Computed values

formula; system; theory; remark; result
acidic Hf–O hydrolysis (cluster: Hf(OH)3-OHf(OH)3, model for: HfO2, etchant: aq. H3O⁺); 1 further explicit water, etchant at 1 mol/L, hydrolysis; ωB97M-V/C-PCM//B3LYP-D4; "this method missed its lab check; the metal has fewer neighbors than in many solids, so may react far more easily than its film; the metal may hold too few waters; with so few waters the separated reactants lie too high, so the etchant seems too reactive; ωB97M-V's barriers on metals are below measured ones; forms with a further bridge, which can be much lower, were left out"; "maximum Gibbs energy rise from the reactants or any minimum to a later transition state at 25 °C 81.5 kJ mol⁻¹; common logarithm of the transition-state theory (TST) rate per bond per second in 1 molar etchant at 25 °C -1.5"
F⁻ attack on Ge(OH)3-OH with Ge–O bond breaking in aqueous medium; explicit solvation by 3 further H2O, 1 mol dm⁻³ etchant, associative mechanism as an alternative to the lowest route found; PBE0-D3(BJ)/SMD//B3LYP-D4; this method missed its lab check; maximum Gibbs energy rise from the reactants or any minimum to a later transition state at 25 °C 66.4 kJ mol⁻¹
aqueous Si(OSiH3)F2-OSiH3 + H2F3⁻ reaction (Si–O cleavage, SiO2 cluster model); extra explicit waters: 3, etchant: 1 M, mechanism: associative; LC-ωPBE-D3(BJ)/SMD//B3LYP-D4; this method missed its lab check; "maximum Gibbs energy rise from the reactants or any minimum to a later transition state at 25 °C 40.0 kJ mol⁻¹; common logarithm of the transition-state theory (TST) rate per bond per second in 1 molar etchant at 25 °C 5.8"
the aqueous cleavage of the Ge-Ge bond of GeH3-GeH3 (a cluster model of germanium) by OH⁻; 3 further explicit waters, etchant at 1 mol/L, direct path with no adduct; LC-ωPBE-D3(BJ)/SMD//B3LYP-D4; "this method missed its lab check; ωB97M-V's barriers for Ge and SiGe are far above those from measured etch rates"; "maximum Gibbs energy rise from the reactants or any minimum to a later transition state at 25 °C 114.1 kJ mol⁻¹; common logarithm of the transition-state theory (TST) rate per bond per second in 1 molar etchant at 25 °C -7.2"
aqueous cleavage of the Si-N bond of Si(NH2)2(OH)-NHSiH3 (a cluster model of silicon nitride) by acetic acid; extra explicit waters: 3, etchant: 1 M, mechanism: associative; ωB97M-V/C-PCM//B3LYP-D4; "this method missed its lab check; probably overstates the barrier, as another protonated group would leave first; ωB97M-V's Si-N barriers are far below those from measured etch rates"; "maximum Gibbs energy rise from the reactants or any minimum to a later transition state at 25 °C 61.8 kJ mol⁻¹; common logarithm of the transition-state theory (TST) rate per bond per second in 1 molar etchant at 25 °C 2.0"
the aqueous cleavage of the Si-Br bond of Si(SiH3)3-Br (a cluster model of silicon after a halogen's etch) by HF; no further explicit waters, etchant at 1 mol/L, direct path with no adduct; DLPNO-CCSD(T)/CBS//B3LYP-D4 plus ωB97M-V/SMD solvation; this method missed its lab check; "maximum Gibbs energy rise from the reactants or any minimum to a later transition state at 25 °C 164.4 kJ mol⁻¹; common logarithm of the transition-state theory (TST) rate per bond per second in 1 molar etchant at 25 °C -16.0"
wet-etch reaction in which liquid water breaks the Si-Si bond of silicon modeled as a Si(OH)3-SiH3 cluster; 3 additional explicit water molecules, pure water, associative pathway, not the lowest one found; r2SCAN-D4/SMD//B3LYP-D4; this method missed its lab check; maximum Gibbs energy rise from the reactants or any minimum to a later transition state at 25 °C 94.4 kJ mol⁻¹
the aqueous cleavage of the Si-H bond of SiH(GeH3)2-H (a cluster model of SiGe) by HF; 3 further explicit waters, etchant at 1 mol/L, an alternative to the lowest path found, direct path with no adduct; r2SCAN-D4/SMD//B3LYP-D4; this method missed its lab check; maximum Gibbs energy rise from the reactants or any minimum to a later transition state at 25 °C 79.9 kJ mol⁻¹
hydrolytic cleavage of the Si–N bond of Si(OH)2-NH in the cyclic silicon nitride cluster Si(OH)2NH(SiH2NH)2 by aqueous acid (H3O⁺); 3 additional explicit water molecules, 1 M etchant, associative mechanism, second alternative to the lowest pathway found; PBE0-D3(BJ)/SMD//B3LYP-D4; "this method missed its lab check; ωB97M-V's Si-N barriers are far below those from measured etch rates"; maximum Gibbs energy rise from the reactants or any minimum to a later transition state at 25 °C 45.9 kJ mol⁻¹
aqueous oxidation of the Si-H bond of Si(SiH3)3-H (a cluster model of silicon) by H2O2 with F⁻; 3 additional explicit water molecules, 1 M preassociated etchant, stepwise oxidation; r2SCAN-D4/SMD//B3LYP-D4; this method missed its lab check; "maximum Gibbs energy rise from the reactants or any minimum to a later transition state at 25 °C 85.1 kJ mol⁻¹; log₁₀(k_TST/s⁻¹) per bond (25 °C, [preassociated etchant] = 1 M) -2.1"
the aqueous oxidation of the Si-Si bond of Si(SiH3)2(OH)-SiH3 (a cluster model of silicon) by H2O2; 6 further explicit waters, etchant at 1 mol/L, multistep oxidation; ωB97M-V/C-PCM//B3LYP-D4; this method missed its lab check; "maximum Gibbs energy rise from the reactants or any minimum to a later transition state at 25 °C 94.7 kJ mol⁻¹; common logarithm of the transition-state theory (TST) rate per bond per second in 1 molar etchant at 25 °C -3.8"
aqueous-phase scission of the silicon–oxygen bond in Si(OSiH3)(OH)F-OSiH3 (a molecular model for SiO2) by HF; extra explicit waters: 3, etchant: 1 M, mechanism: associative; ωB97M-V/C-PCM//B3LYP-D4; this method missed its lab check; "maximum Gibbs energy rise from the reactants or any minimum to a later transition state at 25 °C 51.8 kJ mol⁻¹; common logarithm of the transition-state theory (TST) rate per bond per second in 1 molar etchant at 25 °C 3.7"
breaking of the Ga–O bond in the [Ga(OH)3-OSi(OH)3]⁻ cluster model of gallium silicate by aqueous HF2⁻; explicit solvation by 3 extra H2O, etchant conc. 1 M, alternate mechanism to the lowest found, via initial addition of the new ligand to the metal; r2SCAN-D4/SMD//B3LYP-D4; "this method missed its lab check; continuum solvation is poor at so high a charge; the metal has fewer neighbors than in many solids, so may react far more easily than its film; the metal may hold too few waters; ωB97M-V's barriers on metals are below measured ones; forms with a further bridge, which can be much lower, were left out"; maximum Gibbs energy rise from the reactants or any minimum to a later transition state at 25 °C 34.6 kJ mol⁻¹
H3PO4-induced Hf–O bond scission in HfF3-OSi(OH)3 (a cluster representing hafnium silicate) in water; 3 additional explicit water molecules, 1 M etchant, pathway in which the metal first binds the incoming group; LC-ωPBE-D3(BJ)/SMD//B3LYP-D4; "this method missed its lab check; rough, as its top isn't a saddle; the metal has fewer neighbors than in many solids, so may react far more easily than its film; the metal may hold too few waters; ωB97M-V's barriers on metals are below measured ones; forms with a further bridge, which can be much lower, were left out"; "maximum Gibbs energy rise from the reactants or any minimum to a later transition state at 25 °C 62.5 kJ mol⁻¹; common logarithm of the transition-state theory (TST) rate per bond per second in 1 molar etchant at 25 °C 1.8"
the aqueous oxidation of the Si-H bond of Si(OH)2F-H by HO2⁻; 3 further explicit waters, etchant at 1 mol/L, multistep oxidation; DLPNO-CCSD(T)/CBS//B3LYP-D4 plus ωB97M-V/SMD solvation; this method missed its lab check; "maximum Gibbs energy rise from the reactants or any minimum to a later transition state at 25 °C 59.7 kJ mol⁻¹; common logarithm of the transition-state theory (TST) rate per bond per second in 1 molar etchant at 25 °C 2.3"
the aqueous cleavage of the Si-Ge bond of SiH(GeH3)F-GeH3 (a cluster model of SiGe) by water; 3 further explicit waters, in pure water, associative path; ωB97M-V/SMD//B3LYP-D4; "this method missed its lab check; ωB97M-V's barriers for Ge and SiGe are far above those from measured etch rates"; "maximum Gibbs energy rise from the reactants or any minimum to a later transition state at 25 °C 72.0 kJ mol⁻¹; decadic logarithm of the Eyring–Polanyi rate per bond in s⁻¹ at 25 °C in neat water 0.2"
the aqueous cleavage of the Si-C bond of Si(CH2SiH3)(OH)2-CH2SiH3 (a cluster model of SiC or SiCO) by HF; 3 further explicit waters, etchant at 1 mol/L, dissociative path; r2SCAN-D4/SMD//B3LYP-D4; this method missed its lab check; "maximum Gibbs energy rise from the reactants or any minimum to a later transition state at 25 °C 133.2 kJ mol⁻¹; common logarithm of the transition-state theory (TST) rate per bond per second in 1 molar etchant at 25 °C -10.5"
Si-Ge bond breaking by H2O in the water-solvated Si(GeH3)(OH)2-GeH3 cluster model of SiGe; associative route in pure H₂O, 3 explicit waters in addition to the reactants; LC-ωPBE-D3(BJ)/SMD//B3LYP-D4; "this method missed its lab check; ωB97M-V's barriers for Ge and SiGe are far above those from measured etch rates"; "maximum Gibbs energy rise from the reactants or any minimum to a later transition state at 25 °C 92.3 kJ mol⁻¹; decadic logarithm of the Eyring–Polanyi rate per bond in s⁻¹ at 25 °C in neat water -3.4"
the aqueous cleavage of the Si-N bond of Si(NHSiH3)(NH2)2-NH2 (a cluster model of silicon nitride) by HF with H3O⁺; 3 further explicit waters, etchant at 1 mol/L, its parts already together, an alternative to the lowest path found, associative path; PBE0-D3(BJ)/SMD//B3LYP-D4; "this method missed its lab check; ωB97M-V's Si-N barriers are far below those from measured etch rates"; maximum Gibbs energy rise from the reactants or any minimum to a later transition state at 25 °C 35.6 kJ mol⁻¹
reaction of the GeO2 model cluster Ge(OH)3-OGe(OH)3 with two molecules of HF in water that breaks the Ge–O bond; explicit solvation by 3 extra waters, 1 molar etchant in preassociated form, associative channel; ωB97M-V/C-PCM//B3LYP-D4; this method missed its lab check; "maximum Gibbs energy rise from the reactants or any minimum to a later transition state at 25 °C 49.8 kJ mol⁻¹; log₁₀(k_TST/s⁻¹) per bond (25 °C, [preassociated etchant] = 1 M) 4.1"
the aqueous cleavage of the Si-C bond of Si(CH2SiH3)2F-CH2SiH3 (a cluster model of SiC or SiCO) by acid hydrolysis with H3O⁺; 3 further explicit waters, etchant at 1 mol/L, direct path with no adduct; r2SCAN-D4/SMD//B3LYP-D4; "this method missed its lab check; probably too high, as the hydronium must stay beside the bond"; "maximum Gibbs energy rise from the reactants or any minimum to a later transition state at 25 °C 162.3 kJ mol⁻¹; common logarithm of the transition-state theory (TST) rate per bond per second in 1 molar etchant at 25 °C -15.6"
the aqueous cleavage of the Si-N bond of Si(NH2)3-NHSiF3 (a cluster model of silicon nitride) by HF; 3 further explicit waters, etchant at 1 mol/L, associative path; r2SCAN-D4/SMD//B3LYP-D4; "this method missed its lab check; probably overstates the barrier, as another protonated group would leave first; ωB97M-V's Si-N barriers are far below those from measured etch rates"; "maximum Gibbs energy rise from the reactants or any minimum to a later transition state at 25 °C 81.1 kJ mol⁻¹; common logarithm of the transition-state theory (TST) rate per bond per second in 1 molar etchant at 25 °C -1.4"
Si–O bond cleavage in the zirconium silicate cluster model Si(OH)3–OZr(OH)3 by F⁻ in aqueous solution; explicit solvation by 3 further H2O, 1 mol dm⁻³ etchant, associative mechanism as an alternative to the lowest route found; ωB97M-V/C-PCM//B3LYP-D4; "this method missed its lab check; the metal has fewer neighbors than in many solids, so may react far more easily than its film; the metal may hold too few waters; forms with a further bridge, which can be much lower, were left out"; maximum Gibbs energy rise from the reactants or any minimum to a later transition state at 25 °C 72.0 kJ mol⁻¹
the aqueous oxidation of the Si-Ge bond of SiH2(GeH3)-GeH3 (a cluster model of SiGe) by peracetic acid; 3 further explicit waters, etchant at 1 mol/L, an alternative to the lowest path found, multistep oxidation; ωB97M-V/SMD//B3LYP-D4; "this method missed its lab check; ωB97M-V's barriers for Ge and SiGe are far above those from measured etch rates"; maximum Gibbs energy rise from the reactants or any minimum to a later transition state at 25 °C 120.1 kJ mol⁻¹